Computed values

RPBE + transition-state theory with a kT/h prefactor run on near-interface As dangling-bond trap with Al, Ga and In back bonds (one of each) for Al2O3 on As-terminated In0.5Ga0.5As(001), 1.0 Å into the In0.5Ga0.5As from interface 2, the lower As-terminated (001) face of In0.5Ga0.5As against Al2O3, total charge 0, reaction: As-H → bare As + H in a nearby bond (remark: one path at one site in one model; the bonds that change differ from those named; not checked against measurements) finished: log10 of the zero-point-corrected forward rate per second (at 125 °C) = -2.0, log10 of the zero-point-corrected forward rate per second (at 400 °C) = 4.3